intermetallic Ba3ScRhBi4 [Cm, No. 8] by DFT-r2SCAN => formation energy -0.93 eV/atom
GdGaO2 (gadolinium gallium oxide) [Pmc21, No. 26] by DFT-r2SCAN => formation energy -2.68 eV/atom
Mg2OCN2 [R-3m, No. 166] by r²SCAN+rVV10 => formation energy -1.50 eV/atom
Cu3ScO3 (copper scandium oxide) [P2/c, No. 13], spin-unpolarized by DFT-r2SCAN => formation energy -1.64 eV/atom
potassium copper trichloride [Ibam, No. 72] by r²SCAN+U => formation energy -1.34 eV/atom; vs measured: KCuCl3 (P21/c): formation enthalpy -667 kJ/mol, or -1.38 eV/atom (single crystal, 298.15 K)
Co2NiSi (cobalt nickel silicide) [I-4m2, No. 119] by DFT-r2SCAN => formation energy -0.24 eV/atom
Zr3Co3Ge2As [P-62m] by DFT-r2SCAN => formation energy -0.70 eV/atom
Zn2AlPN4 [Pmn21] by r²SCAN+rVV10 => formation energy -0.88 eV/atom
intermetallic Mn2NiAl3 [P-3m1, No. 164] by DFT-r2SCAN => formation energy -0.38 eV/atom
intermetallic NiIrSn [P63/mmc, No. 194] by DFT-r2SCAN => formation energy -0.08 eV/atom
Fe4Si5O5(PO4)(P2O7)5 [P1] by r²SCAN+U => formation energy -2.46 eV/atom
alumotantite (aluminum tantalate) by DFT-r2SCAN => formation energy -3.21 eV/atom
Al4HfGeSb [Pm, No. 6], spin-unpolarized by DFT-r2SCAN => formation energy -0.09 eV/atom
MnFe8P [P63/mmc] by DFT-r2SCAN => formation energy -0.09 eV/atom
Mo2SiO5 [P21/c] by DFT-r2SCAN => formation energy -2.27 eV/atom
Y2ZrS5 [Pnma] by r²SCAN+rVV10 => formation energy -2.22 eV/atom
AlHf2O3 [Pmma] by DFT-r2SCAN => formation energy -2.90 eV/atom
SrRu2O4 (strontium ruthenium oxide) [Pnma, No. 62] by DFT-r2SCAN => formation energy -1.59 eV/atom
ZnSnS (zinc tin sulfide) [P21, No. 4] by r²SCAN+rVV10 => formation energy -0.57 eV/atom
Ge2WO7 [P21] by r²SCAN+rVV10 => formation energy -2.04 eV/atom
intermetallic UNb3 [P2/m, No. 10] by DFT-r2SCAN => formation energy -0.01 eV/atom
MoAl2 [P6222], no spin by DFT-r2SCAN => formation energy -0.17 eV/atom
Sc3Se3S [I4132, No. 214] by r²SCAN+rVV10 => formation energy -2.02 eV/atom
SnPO4Cl [C2/c, No. 15] by DFT-r2SCAN => formation energy -1.96 eV/atom
SrCaAu2As2 (strontium calcium gold arsenide) [P-6m2, No. 187] by r²SCAN+rVV10 => formation energy -1.02 eV/atom
Ti7B3 (titanium boride) [P63/mcm, No. 193] by DFT-r2SCAN => formation energy -0.26 eV/atom
MnZrP2S [Cmmm, No. 65] by r²SCAN+rVV10 => formation energy -0.94 eV/atom
wurtzite-derived orthorhombic zinc tin nitride [Pna21, No. 33] by DFT-r2SCAN => formation energy -0.09 eV/atom
NaBaAs (sodium barium arsenide) [P63/mmc, No. 194] by HSEsol => formation energy -0.95 eV/atom
Fr2AgAlF6 (francium silver aluminum fluoride) [R-3m, No. 166] by HSEsol => formation energy -2.90 eV/atom
CuFeVO5 (copper iron vanadium oxide) [Pnnm, No. 58] by DFT-r2SCAN => formation energy -1.82 eV/atom
MoCuSi2 (molybdenum copper silicide) [C2/m, No. 12] by DFT-r2SCAN => formation energy -0.33 eV/atom